| crystal | space group | case | theory | result |
|---|---|---|---|---|
| monoclinic In2AlGaNAs3 | Cm, no. 8 | - | r2SCAN | lowest optical phonon at the zone centre (negative if imaginary) 72.19 cm⁻¹ |
| orthorhombic SrZn2GeSi | Fmm2, no. 42 | - | LDA | density of states within about 0.4 eV of the Fermi level 0.227 states/eV per atom |
| monoclinic NiPtAg2O4 | P2/m, no. 10 | +1.5% uniaxial strain along [010] | PBEsol | volume 13 Å³ per atom |
| Zn7S6Te | Imm2 | - | r2SCAN+D3(BJ)-ATM | formation energy -0.9 eV per atom |